{"compound": "MoRu4Al3", "space_group": "I4/mmm, tetragonal", "system": "neutral Ru on the Mo site (RuMo), 32-atom host supercell", "method": "v2-sregTM", "electronic DOS in a window of about ±0.4 eV centered on the Fermi energy [states/eV per atom]": 0.569}
{"compound": "Ba2Pd6AlB", "space_group": "C2/m", "system": "neutral Al-on-Pd antisite, 30-atom cell", "method": "r²SCAN", "electronic DOS in a window of about ±0.4 eV centered on the Fermi energy [states/eV per atom]": 0.400}
{"compound": "NbNi7", "space_group": "P-6m2", "system": "Al substituting for Ni (site 3 of 3), 1 in 21", "method": "HSE06", "electronic DOS in a window of about ±0.4 eV centered on the Fermi energy [states/eV per atom]": 0.492}
{"compound": "LaY5As6", "space_group": "C2/m, monoclinic", "system": "neutral Y vacancy defect (VY) (site 2 of 3), 36-atom host supercell", "method": "N12", "electronic DOS in a window of about ±0.4 eV centered on the Fermi energy [states/eV per atom]": 0.319}
{"compound": "Fe2Pt4Ni3", "space_group": "C2/m, monoclinic", "method": "BEEF-vdW", "electronic DOS in a window of about ±0.4 eV centered on the Fermi energy [states/eV per atom]": 1.008, "spin polarization near the Fermi level [%]": -40.71, "largest single-site spin moment (m_max) [μB]": 2.999}
{"compound": "ZrIr7", "space_group": "Fm-3m, cubic", "method": "PBEsol", "electronic DOS in a window of about ±0.4 eV centered on the Fermi energy [states/eV per atom]": 0.733}
{"compound": "monoclinic Pt3Si", "system": "substitutional Fe on the Pt site (FePt) (site 1 of 3), 16.7% Fe doping", "method": "LDA", "electronic DOS in a window of about ±0.4 eV centered on the Fermi energy [states/eV per atom]": 0.626, "spin polarization near the Fermi level [%]": -34.43, "net spin magnetisation per cell [μB]": 2, "largest single-site spin moment (m_max) [μB]": 1.817}
{"compound": "Pd9CuSn2", "space_group": "P4/mmm, tetragonal", "method": "optPBE-vdW", "electronic DOS in a window of about ±0.4 eV centered on the Fermi energy [states/eV per atom]": 0.828}
{"compound": "SrMgCu10", "space_group": "Pmmm, orthorhombic", "method": "HSEsol", "electronic DOS in a window of about ±0.4 eV centered on the Fermi energy [states/eV per atom]": 0.267}
{"compound": "NiAs-type PtSn", "system": "substitutional Y on the Pt site (YPt), 1 of 16 replaced", "method": "HSE06", "electronic DOS in a window of about ±0.4 eV centered on the Fermi energy [states/eV per atom]": 0.342}
{"compound": "Pd5Al3", "space_group": "P63/mcm", "method": "r²SCAN", "remark": "doubtful: the average over energy may be far from the value at the Fermi level itself, and can even change the other way", "electronic DOS in a window of about ±0.4 eV centered on the Fermi energy [states/eV per atom]": 0.318}
{"compound": "Sc4Pd2AgGa", "space_group": "R-3m, rhombohedral", "system": "neutral Ag vacancy defect (VAg), 32-atom host supercell", "method": "r²SCAN", "electronic DOS in a window of about ±0.4 eV centered on the Fermi energy [states/eV per atom]": 0.651}
{"compound": "BaAu2GeSn", "space_group": "P4/nmm, tetragonal", "system": "neutral Ge vacancy defect (VGe), 30-atom host supercell", "method": "HSE06", "electronic DOS in a window of about ±0.4 eV centered on the Fermi energy [states/eV per atom]": 0.344}
{"compound": "indium antimonide-IV", "space_group": "Cmcm, orthorhombic", "method": "LDA", "electronic DOS in a window of about ±0.4 eV centered on the Fermi energy [states/eV per atom]": 0.377}
{"compound": "rock-salt titanium carbide", "space_group": "Fm-3m, cubic", "method": "r2SCAN+D3(BJ)", "electronic DOS in a window of about ±0.4 eV centered on the Fermi energy [states/eV per atom]": 0.138}
{"compound": "Ta2WMn", "space_group": "Fm-3m, cubic", "system": "substitutional Cr on the W site (CrW), 25% Cr doping", "method": "HSE06", "electronic DOS in a window of about ±0.4 eV centered on the Fermi energy [states/eV per atom]": 0.618}
{"compound": "Y2OsNiGe4", "space_group": "Pm, monoclinic", "method": "r²SCAN", "electronic DOS in a window of about ±0.4 eV centered on the Fermi energy [states/eV per atom]": 0.465}
{"compound": "Ca3CoIn3Sn2", "space_group": "P-62m", "method": "HSE06", "electronic DOS in a window of about ±0.4 eV centered on the Fermi energy [states/eV per atom]": 0.250}
{"compound": "Y8C4Bi", "space_group": "C2/m, monoclinic", "method": "r²SCAN", "electronic DOS in a window of about ±0.4 eV centered on the Fermi energy [states/eV per atom]": 0.679}
{"compound": "A15 Cr3Ge", "system": "substitutional W on the Cr site (WCr), 1 of 24 replaced", "method": "r²SCAN", "electronic DOS in a window of about ±0.4 eV centered on the Fermi energy [states/eV per atom]": 0.713}
{"compound": "ScAgGa", "space_group": "P-6m2, hexagonal", "system": "substitutional Pd on the Ag site (PdAg), 25% Pd doping", "method": "LDA", "electronic DOS in a window of about ±0.4 eV centered on the Fermi energy [states/eV per atom]": 0.645}
{"compound": "MgY2Cu2", "space_group": "P4/mbm, tetragonal", "system": "substitutional Lu on the Y site (LuY), 6.25% Lu doping", "method": "r2SCAN+D3(BJ)", "electronic DOS in a window of about ±0.4 eV centered on the Fermi energy [states/eV per atom]": 0.829}
{"compound": "rock-salt indium arsenide", "system": "substitutional Re on the In site (ReIn), 1 of 16 replaced", "method": "HSE06", "remark": "doubtful", "electronic DOS in a window of about ±0.4 eV centered on the Fermi energy [states/eV per atom]": 0.361}
{"compound": "Fe11Si5", "space_group": "Pm-3m", "system": "As substituting for Fe (next to 8 Fe), 1 in 22", "method": "r²SCAN", "electronic DOS in a window of about ±0.4 eV centered on the Fermi energy [states/eV per atom]": 0.524, "spin polarization near the Fermi level [%]": 30.58, "net spin magnetisation per cell [μB]": 21.59, "largest single-site spin moment (m_max) [μB]": 2.905}
{"compound": "Ca3ZnAl3Sn2", "space_group": "P31m", "method": "r2SCAN-L", "electronic DOS in a window of about ±0.4 eV centered on the Fermi energy [states/eV per atom]": 0.322}
{"compound": "La3CoBi", "space_group": "R-3m, rhombohedral", "system": "substitutional Ru on the Co site (RuCo), 1 of 7 replaced", "method": "HSE06", "electronic DOS in a window of about ±0.4 eV centered on the Fermi energy [states/eV per atom]": 0.702}
{"compound": "ZrTi3Te8", "space_group": "R-3m", "method": "r2SCAN+D3(BJ)", "electronic DOS in a window of about ±0.4 eV centered on the Fermi energy [states/eV per atom]": 0.420}
{"compound": "Y2Ir3PdGa4", "space_group": "C222", "system": "Co substituting for Ir (4-fold site), 1 in 9", "method": "HISS", "electronic DOS in a window of about ±0.4 eV centered on the Fermi energy [states/eV per atom]": 0.393}
{"compound": "Y3TiGa12", "space_group": "P4/mmm, tetragonal", "method": "r2SCAN+SOC", "electronic DOS in a window of about ±0.4 eV centered on the Fermi energy [states/eV per atom]": 0.393}
{"compound": "PdNi3B2", "space_group": "Fmm2, orthorhombic", "method": "r2SCAN+rVV10", "electronic DOS in a window of about ±0.4 eV centered on the Fermi energy [states/eV per atom]": 0.560}
{"compound": "Sc2FeAu", "space_group": "P4/mmm, tetragonal", "system": "neutral Fe vacancy defect (VFe), 32-atom host supercell", "method": "PBEsol", "electronic DOS in a window of about ±0.4 eV centered on the Fermi energy [states/eV per atom]": 0.635}
{"compound": "Ta4Nb", "space_group": "I4/m, tetragonal", "method": "optB88-vdW", "electronic DOS in a window of about ±0.4 eV centered on the Fermi energy [states/eV per atom]": 1.364}